Simulation summary

formula & system & method & result \\
\hline
Mg and Zr co-doped wurtzite Al0.75Sc0.25N (4.17% and 4.17% of cation sites, respectively) & 0 GPa, Al32Sc12Zr2Mg2N48 quasirandom supercell, single configuration & r2SCAN+rVV10 & mean Born effective charge of Al (perpendicular to c) 2.62 e; mean Born effective charge of Al (along c) 2.75 e; mean Born effective charge of Zr (perpendicular to c) 3.89 e; mean Born effective charge of Zr (along c) 4.21 e; mean Born effective charge of Sc (perpendicular to c) 3.00 e; mean Born effective charge of Sc (along c) 3.28 e \\
t-phase ZrO2 (P42/nmc) with 6.25% Al (cation-site basis) and 1.56% compensating O vacancies (O-site basis) & 0% biaxial strain relative to the polar phase's (111) plane, lowest-energy orientation for this phase, one Zr30Al2O63 SQS cell & r2SCAN+rVV10 & mean Born effective charge of Al 3.24 e; mean Born effective charge of Zr 5.35 e; mean Born effective charge of O -2.65 e \\
w-AlN:Yb with Yb at 4.17% of cation sites & 0 GPa, Al46Yb2N48 quasirandom supercell, single configuration & r2SCAN+rVV10 & mean Born effective charge of Al (perpendicular to c) 2.54 e; mean Born effective charge of Al (along c) 2.69 e; mean Born effective charge of Yb (perpendicular to c) 2.91 e; mean Born effective charge of Yb (along c) 3.13 e; mean Born effective charge of N (perpendicular to c) -2.56 e; mean Born effective charge of N (along c) -2.71 e \\